BeSnP2 in I-42d, temperature: 300; Boltzmann equation in PBEsol; average lattice thermal conductivity at 300 K from the Boltzmann transport equation (PBEsol) 31.06 W m⁻¹ K⁻¹; lattice thermal conductivity along the least conductive direction at 300 K (BTE, PBEsol) 29.13 W m⁻¹ K⁻¹; ratio of highest to lowest directional lattice thermal conductivity at 300 K from the Boltzmann transport equation with PBEsol 1.10; average fractional linewidth Γ/ω at T = 300 K from the phonon BTE with PBEsol force constants 0.34 %; relative contribution of phonon coherences to the lattice thermal conductivity at 300 K (BTE, PBEsol) 0.42 %
Co$_5$FeW$_3$Ti$_3$CaNa$_2$As$_9$ in P31m, temperature: 300; Boltzmann equation in PBEsol; average lattice thermal conductivity at 300 K from the Boltzmann transport equation (PBEsol) 6.57 W m⁻¹ K⁻¹; lattice thermal conductivity along the least conductive direction at 300 K (BTE, PBEsol) 2.01 W m⁻¹ K⁻¹; ratio of highest to lowest directional lattice thermal conductivity at 300 K from the Boltzmann transport equation with PBEsol 4.39; average fractional linewidth Γ/ω at T = 300 K from the phonon BTE with PBEsol force constants 0.80 %; relative contribution of phonon coherences to the lattice thermal conductivity at 300 K (BTE, PBEsol) 7.76 %
Zn$_2$MgAs$_2$ in P-3m1, temperature: 300; Boltzmann equation in PBEsol; average lattice thermal conductivity at 300 K from the Boltzmann transport equation (PBEsol) 2.64 W m⁻¹ K⁻¹; lattice thermal conductivity along the least conductive direction at 300 K (BTE, PBEsol) 2.02 W m⁻¹ K⁻¹; ratio of highest to lowest directional lattice thermal conductivity at 300 K from the Boltzmann transport equation with PBEsol 1.46; average fractional linewidth Γ/ω at T = 300 K from the phonon BTE with PBEsol force constants 5.89 %; relative contribution of phonon coherences to the lattice thermal conductivity at 300 K (BTE, PBEsol) 11.15 %
zircon-type TaBO$_4$, temperature: 300; Boltzmann equation in PBEsol; average lattice thermal conductivity at 300 K from the Boltzmann transport equation (PBEsol) 46.16 W m⁻¹ K⁻¹; lattice thermal conductivity along the least conductive direction at 300 K (BTE, PBEsol) 43.18 W m⁻¹ K⁻¹; ratio of highest to lowest directional lattice thermal conductivity at 300 K from the Boltzmann transport equation with PBEsol 1.21; average fractional linewidth Γ/ω at T = 300 K from the phonon BTE with PBEsol force constants 0.69 %; relative contribution of phonon coherences to the lattice thermal conductivity at 300 K (BTE, PBEsol) 0.77 %
AlAgTe$_2$ in I-42d, temperature: 300; Boltzmann equation in PBEsol; average lattice thermal conductivity at 300 K from the Boltzmann transport equation (PBEsol) 2.13 W m⁻¹ K⁻¹; lattice thermal conductivity along the least conductive direction at 300 K (BTE, PBEsol) 2.01 W m⁻¹ K⁻¹; ratio of highest to lowest directional lattice thermal conductivity at 300 K from the Boltzmann transport equation with PBEsol 1.08; average fractional linewidth Γ/ω at T = 300 K from the phonon BTE with PBEsol force constants 2.32 %; relative contribution of phonon coherences to the lattice thermal conductivity at 300 K (BTE, PBEsol) 3.82 %
CaSn4Te5 in I4/m, temperature: 300; Boltzmann equation in PBEsol; average lattice thermal conductivity at 300 K from the Boltzmann transport equation (PBEsol) 2.29 W m⁻¹ K⁻¹; lattice thermal conductivity along the least conductive direction at 300 K (BTE, PBEsol) 2.00 W m⁻¹ K⁻¹; ratio of highest to lowest directional lattice thermal conductivity at 300 K from the Boltzmann transport equation with PBEsol 1.44; average fractional linewidth Γ/ω at T = 300 K from the phonon BTE with PBEsol force constants 3.66 %; relative contribution of phonon coherences to the lattice thermal conductivity at 300 K (BTE, PBEsol) 12.27 %
VZnCuO$_4$ in R3, temperature: 300; Boltzmann equation in PBEsol; average lattice thermal conductivity at 300 K from the Boltzmann transport equation (PBEsol) 0.79 W m⁻¹ K⁻¹; lattice thermal conductivity along the least conductive direction at 300 K (BTE, PBEsol) 0.68 W m⁻¹ K⁻¹; ratio of highest to lowest directional lattice thermal conductivity at 300 K from the Boltzmann transport equation with PBEsol 1.49; average fractional linewidth Γ/ω at T = 300 K from the phonon BTE with PBEsol force constants 6.95 %; relative contribution of phonon coherences to the lattice thermal conductivity at 300 K (BTE, PBEsol) 54.61 %
beta-Si$_3$N$_4$, temperature: 300, grain: 20; Boltzmann equation in PBEsol; average lattice thermal conductivity at 300 K from the Boltzmann transport equation (PBEsol) 153.06 W m⁻¹ K⁻¹; lattice thermal conductivity along the least conductive direction at 300 K (BTE, PBEsol) 102.97 W m⁻¹ K⁻¹; ratio of highest to lowest directional lattice thermal conductivity at 300 K from the Boltzmann transport equation with PBEsol 2.46; average fractional linewidth Γ/ω at T = 300 K from the phonon BTE with PBEsol force constants 0.21 %; relative contribution of phonon coherences to the lattice thermal conductivity at 300 K (BTE, PBEsol) 0.15 %; average lattice thermal conductivity for a grain size of 20 nm at 300 K (BTE, PBEsol) 22.41 W m⁻¹ K⁻¹; vs measured: thermal conductivity 30 W/(m K) (ceramic, hot-pressed, average of commercial grades)